Within r2SCAN meta-GGA, a neutral tantalum vacancy in TaSi3C4 (P3m1) (32-atom cell, chemical potentials of the pure elements) (remark: doubtful: it includes the strain energy of another functional's geometry) is found to have a defect formation energy of 3.1 eV. Within DFT (PBE), a neutral cobalt antisite on the nickel site in NiCoSi4 (Pmmn) (24-atom cell, chemical potentials of the pure elements) is found to have a defect formation energy of -0.1 eV. Within DFT (PBE), a neutral Br vacancy in Cs5Cl3Br2 (Cmmm) (30-atom cell, from the pure elements) (remark: doubtful: it includes the strain energy of another functional's geometry) is found to have a defect formation energy of 4.2 eV. A neutral potassium vacancy in Zn4KAs3 (P4/mmm) (32-atom cell, chemical potentials of the pure elements) was studied in DFT-LDA (remark: doubtful: it includes the strain energy of another functional's geometry), where its defect formation energy equals 2.1 eV. Within DFT (PBEsol), a neutral gallium vacancy in Ga2NAs (P-4m2) (32-atom cell, chemical potentials of the pure elements) is found to have a defect formation energy of 1.4 eV. A neutral Zr vacancy in ZrPtSSe3 (P3m1) (24-atom cell, from the pure elements) was studied in DFT-LDA (remark: doubtful: it includes the strain energy of another functional's geometry), where its defect formation energy equals 7.0 eV. A neutral sulfur vacancy in silver indium disulfide (AgInS2) (Fdd2) ((110) biaxial strain ε = -1%, 32-atom cell, relative to the pure elements) was studied in DFT (PBEsol), where its defect formation energy equals 1.9 eV. A neutral lithium interstitial in B4NP3 (Pmm2) (32-atom cell, chemical potentials of the pure elements) was studied in PBE+D3 (remark: doubtful: it includes the strain energy of another functional's geometry), where its defect formation energy equals 2.1 eV. A neutral niobium vacancy in MoNbGe4 (Pmc21) (24-atom cell, chemical potentials of the pure elements) was studied in DFT (PBEsol), where its defect formation energy equals 3.2 eV. Within DFT (PBEsol), a neutral oxygen vacancy (next to 3 Si) in magnesium metasilicate (MgSiO3) (C2/m) (30-atom cell, chemical potentials of the pure elements) is found to have a defect formation energy of 6.4 eV. Within DFT (PBEsol), a neutral magnesium vacancy (next to 2 Se and 2 Te) in Mg3SeTe2 (I-4m2) (30-atom cell, chemical potentials of the pure elements) is found to have a defect formation energy of 4.1 eV. A neutral tin antisite on the germanium site (site 4 of 4) in SnGe4STe4 (Cm) (30-atom cell, chemical potentials of the pure elements) was studied in PET-OMat-S (machine-learned potential) (remark: doubtful: it includes the strain energy of another functional's geometry), where its defect formation energy equals -0.3 eV.